Calculated properties

TaW4Mo (space group P-3m1), (11-20) surface plane, 11.2-Å-thick slab by WC -> work function 4.78 eV
IrPt (space group I41/amd), (001) surface, 15.5 Å film by optPBE-vdW -> work function 5.84 eV
L12 TiCo3 (space group Pm-3m), (311) surface, 5.3 Å film by r2SCAN meta-GGA (remark: doubtful) -> work function 4.13 eV
Rh2NiAl3 (space group P4/mmm), (110) surface plane, 6.3-Å-thick slab by r2SCAN meta-GGA -> work function 4.85 eV
Hf5In (space group P-62m), (10-10) surface plane, 9.4-Å-thick slab by HSE06 hybrid DFT -> work function 3.09 eV
Sc3CoAl3Sn2 (space group P-62m), (10-10) surface plane, 12.0-Å-thick slab by DFT-LDA -> work function 3.99 eV
Hf5Ru4Ni (space group P4/mmm), (110) surface plane, 9.0-Å-thick slab by HSE06 hybrid DFT -> work function 4.33 eV
CrCoP (space group Pnma), (010) surface plane, 7.0-Å-thick slab by r2SCAN meta-GGA (remark: doubtful) -> work function 4.59 eV
Y2ZnIn (space group Fm-3m), (110) surface plane, 7.7-Å-thick slab by HSE06 hybrid DFT -> work function 3.74 eV
CaMg5Sn6, (010)-oriented film, ~14 Å thick ({110} of the parent tetragonal lattice), outermost Mg replaced by Ag by DFT (PBEsol) (remark: doubtful) -> work function 4.33 eV
Ni5SnAs2 (space group Immm), (001) surface plane, 16.7-Å-thick slab by WC -> work function 4.88 eV
Zr4CN3 (space group P4/mmm), (110) surface plane, 4.6-Å-thick slab by rVV10 -> work function 3.21 eV
AuCu4 (space group I4/m), (110) surface plane, 4.1-Å-thick slab by r2SCAN meta-GGA -> work function 4.28 eV
WAg (space group Cmme), (100) surface plane, 6.3-Å-thick slab by HSE06 hybrid DFT -> work function 4.02 eV
SnSe2, Bi on the Se site in a sheet, 1 out of 24 by r2SCAN+D3(BJ) (remark: doubtful) -> work function 5.77 eV
SrSc4Zn5 (space group P4/mmm), (101) surface plane, 10.0-Å-thick slab by r2SCAN+SOC -> work function 3.39 eV
Mg3Y3Pd2Au (space group P-62m), (10-10) surface plane, 19.3-Å-thick slab by r2SCAN+SOC -> work function 3.16 eV
ordered W0.5Mo0.5GeSi (space group P4/mmm), (110) surface plane, 6.9-Å-thick slab by HSE06 hybrid DFT -> work function 4.38 eV
marcasite FeS2 (space group Pnnm), (100) surface plane, 11.0-Å-thick slab by optB88-vdW -> work function 4.71 eV
Rh2In2Sn (space group P-3m1), (10-10) surface plane, 7.7-Å-thick slab by r2SCAN meta-GGA -> work function 4.49 eV
Ag8Al3 (space group C2/m), (100) surface plane, 8.8-Å-thick slab by DFT (PBEsol) -> work function 4.30 eV
Eu5Pd2 (space group C2/c), (001) surface, 11.4 Å film by DFT (PBEsol) -> work function 2.92 eV
Sc3RhIn3Sn2 (space group P-62m), (10-10) surface plane, 19.0-Å-thick slab by rev-vdW-DF2 -> work function 4.00 eV
Sc5HfN4 (space group C2/m), (100) surface plane, 20.2-Å-thick slab by DFT (PBEsol) -> work function 2.77 eV